Fe2Pt2PdNi3 [P4mm], neutral Ni vacancy (next to 4 Fe, 4 Ni and 4 Pt), 32-atom cell; SOGGA; electronic density of states near the Fermi level (within about 0.4 eV) 0.982 states/eV per atom; degree of spin polarisation around E_F -54.83 %; net magnetic moment of the simulation cell (spin only) 35.95 μB; largest single-site spin moment (m_max) 3.099 μB
HfZr3N2 [Amm2, No. 38]; r2SCAN; electronic density of states near the Fermi level (within about 0.4 eV) 0.440 states/eV per atom
Sc2Cu4Ga3Al [P-4m2], Ni substituting for Cu (site 1 of 3), 1 in 16; PBEsol; electronic density of states near the Fermi level (within about 0.4 eV) 0.535 states/eV per atom
Hf4C2SiGe [P-6m2, No. 187]; WC; electronic density of states near the Fermi level (within about 0.4 eV) 0.349 states/eV per atom
VPd2Cu [Fmmm]; r2SCAN; electronic density of states near the Fermi level (within about 0.4 eV) 0.669 states/eV per atom; largest single-site spin moment (m_max) 1.884 μB
MnAg7AuCu2 [Cm]; PBEsol; electronic density of states near the Fermi level (within about 0.4 eV) 0.313 states/eV per atom; degree of spin polarisation around E_F -12.56 %; largest single-site spin moment (m_max) 4.036 μB; ΔH_mix relative to MnAu8Cu2 (C2/m) and MnAg8Cu2 (C2/m) -13.31 meV atom⁻¹
Co3CuAl4 [P2/m, No. 10]; PBEsol; electronic density of states near the Fermi level (within about 0.4 eV) 0.556 states/eV per atom
Nb5CrCN5 [Pm, No. 6], Sb_Nb center (site 5 of 5), 1 in 10; r2SCAN (remark: not the ground state); electronic density of states near the Fermi level (within about 0.4 eV) 0.328 states/eV per atom; degree of spin polarisation around E_F 9.49 %; net magnetic moment of the simulation cell (spin only) 6.248 μB; largest single-site spin moment (m_max) 2.832 μB
Ag3Cu2Al3 [P3m1, No. 156], Al_Cu^{0} center (next to 3 Al and 9 Cu), 32-atom cell; r2SCAN; electronic density of states near the Fermi level (within about 0.4 eV) 0.303 states/eV per atom
L12 TiIr3 [Pm-3m], Mo substituting for Ir, 1 in 24; OFR2; electronic density of states near the Fermi level (within about 0.4 eV) 0.755 states/eV per atom
Y4Au3Zn [P4/mmm, No. 123]; HISS; electronic density of states near the Fermi level (within about 0.4 eV) 0.460 states/eV per atom
NiCu5 [Amm2, No. 38]; HISS; electronic density of states near the Fermi level (within about 0.4 eV) 0.246 states/eV per atom
Y5S6 [C2/m]; PBEsol; electronic density of states near the Fermi level (within about 0.4 eV) 0.345 states/eV per atom
Fe5Co [P-3m1, No. 164], Zn_Co center, 25% Zn; r2SCAN; electronic density of states near the Fermi level (within about 0.4 eV) 0.986 states/eV per atom; degree of spin polarisation around E_F -72.54 %; net magnetic moment of the simulation cell (spin only) 60.3 μB; largest single-site spin moment (m_max) 2.849 μB
SrRuSi3 [I4mm], neutral Si-on-Ru antisite, 25-atom cell; PBEsol; electronic density of states near the Fermi level (within about 0.4 eV) 0.388 states/eV per atom
YSc2Pd4Zn [R-3m, No. 166]; HSE06; electronic density of states near the Fermi level (within about 0.4 eV) 0.507 states/eV per atom